{"compound": "chalcopyrite copper aluminum disulfide", "system": "neutral Cu-on-Al antisite defect (CuAl), 32-atom host supercell", "method": "DFT-PBEsol", "remark": "doubtful", "total spin moment per cell [μ_B]": 0.376, "largest atomic spin magnetic moment [μ_B]": 0.040}
{"compound": "GeSi2N4", "space_group": "P2_1/m", "system": "C-on-N substitution (CN) (site 1 of 4), x_C = 12.5%", "method": "DFT-PBE", "remark": "doubtful", "total spin moment per cell [μ_B]": 0.111, "largest atomic spin magnetic moment [μ_B]": 0.029}
{"compound": "Al2S3", "space_group": "R-3c", "system": "neutral Al interstitial, 30-atom cell", "method": "optB86b-vdW", "remark": "doubtful", "total spin moment per cell [μ_B]": 0.000, "largest atomic spin magnetic moment [μ_B]": 0.000}
{"compound": "WMoS4", "space_group": "P-3m1", "system": "neutral Mo interstitial, 48-atom cell", "method": "DFT-PBE", "remark": "doubtful: the moment doesn't fit the electron count, so bands are partly filled on this k-mesh", "total spin moment per cell [μ_B]": 0.771, "largest atomic spin magnetic moment [μ_B]": 0.312}
{"compound": "VBrCl", "space_group": "Cm", "system": "neutral Cl-on-Br antisite defect (Cl_Br), 36-atom host supercell", "method": "optB88-vdW", "total spin moment per cell [μ_B]": 0.000, "largest atomic spin magnetic moment [μ_B]": 2.571}
{"compound": "TiGeO4", "space_group": "C2/c", "system": "Nb-on-Ti substitution (NbTi), on 1 of 4 sublattice sites", "method": "MS2", "total spin moment per cell [μ_B]": 1, "largest atomic spin magnetic moment [μ_B]": 0.427}
{"compound": "zinc-blende InAs", "space_group": "F-43m", "system": "Ge substituting for As, 25% Ge", "method": "DFT-PBEsol", "remark": "doubtful", "total spin moment per cell [μ_B]": 0.406, "largest atomic spin magnetic moment [μ_B]": 0.077}
{"compound": "AlB2N3", "space_group": "Cm", "system": "neutral missing N atom (VN) (next to 1 B), 30-atom host supercell", "method": "DFT (LDA)", "total spin moment per cell [μ_B]": 1, "largest atomic spin magnetic moment [μ_B]": 0.055}